Computed values

InGaO<sub>3</sub> [R-3], (0001)-oriented surface, 14.3-Å-thick slab / PBE0@PBE / ionisation energy 7.82 eV